When the aqueous oxidation of the Ge-H bond of GeH(GeH3)2-H (a cluster model of germanium) by H2O2 with NH3 (one-step oxidation by 1 molar preassociated etchant with 3 added explicit waters) is calculated with B3LYP-D4/C-PCM (remark: this method missed its lab check; B3LYP-D4 and ωB97M-V disagree, so the saddle may be misplaced; ωB97M-V's barriers for Ge and SiGe are far above those from measured etch rates), the free energy rise between the two structures that determine the ωB97M-V barrier (25 °C) is 120.8 kJ mol⁻¹.